{"compound": "Hg4SeSTe2", "space_group": "Pm", "method": "LDA", "energy of mixing from Hg2SeTe and Hg2STe in the P3m1 structure [meV/atom]": -0.509}